Simulation summary

Calculations on neutral Vac_Ta (next to 5 Si, 6 Ta and 4 V) in V5Ta5Si6 (Amm2) (32-atom cell, from the pure elements) with r2SCAN+rVV10+SOC (remark: doubtful: it includes the strain energy of another functional's geometry) yield a defect formation energy of 3.13 eV.

Calculations on neutral V_Te (next to 3 Cd and 1 Hg) in Hg2Cd3Te5 (Cm) (30-atom cell, from the pure elements) with DFT-HSE06 yield a defect formation energy of 2.07 eV.

With PBEsol+D3(BJ), we obtain for Si_P in ZnAgPS4 (I-4) (1 in 5) (remark: doubtful: it includes the strain energy of another functional's geometry) a substitutional energy of -0.48 eV.

With DFT-PBEsol, we obtain for AISe (R-3m) a D(E) averaged from about 0.2 eV below to about 0.2 eV above E_F of 0.375 states/eV per atom and a ⟨v_F⟩ of 4.687 10⁵ m/s.

With DFT-HSE06, we obtain for the (11-20) surface of MgHgZn2Te4 (P3m1) (4.4 Å film) a mean distance to the closest neighbouring atom of 2.623 Å, a film thickness t from the outermost nuclear positions of 2.911 Å and a closest atom–atom distance of 2.582 Å.

Calculations on the (110) surface of Zr5Ru (P4/mmm) (6.9 Å film) with DFT-HSE06 yield a work function φ of 3.77 eV.

With MVS, we obtain for InAuY(10-10) surface (P-62m) (6.6 Å film) a work function φ of 3.46 eV.

With DFT-PBEsol, we obtain for FeNa3SiCO7 (P2_1/m) (remark: not the ground state) a formation enthalpy of -1.94 eV/atom.

Calculations on Zn9CaSr2(100) surface (C2/m) (9.0 Å film) with DFT-HSE06 (remark: doubtful: it includes the strain energy of another functional's geometry) yield an E_surf of 0.62 J/m2.

Calculations on NiCo4(001) surface (Immm) (6.1 Å film) with DFT-PBEsol yield a work function φ of 4.58 eV.

Calculations on the (100) surface of Co5Pt4 (I4/mmm) (7.8 Å film) with DFT-r2SCAN yield a work function φ of 4.61 eV.

With DFT-PBEsol, we obtain for W substituting for Co (12-fold site) in Co2Al5 (P63/mmc) (1 in 8) a substitutional energy of 2.15 eV.

With DFT-PBEsol, we obtain for P_N in FeTi3N (Cmcm) (1 in 6) a D(E) averaged from about 0.4 eV below to about 0.4 eV above E_F of 0.727 states/eV per atom.

Calculations on neutral Ta_Ti in NbTaTi2C4 (Pmmm) (32-atom cell) with r2SCAN+SOC yield a D(E) averaged from about 0.4 eV below to about 0.4 eV above E_F of 0.274 states/eV per atom.

Calculations on C_N (site 1 of 2) in Zr5ScN6 (C2/m) (1 in 18) with DFT-r2SCAN yield a substitutional energy of 1.54 eV.

Calculations on the (110) surface of full-Heusler HfNi2Sn (Fm-3m) (6.6 Å film) with DFT-HSE06 yield a D(E) averaged from about 0.2 eV below to about 0.2 eV above E_F of 0.491 states/eV per atom.